First-principles data

1. GaAl4Sb5 (space group R3m), (11-20) surface, 8.7 Å film: LDA electron affinity (EA) 4.18 eV
2. tetragonal Ta2AgAl5 (space group P4/mmm, tetragonal), Pb(Ag), 1/4 substitution: PBE energy of substitution -0.09 eV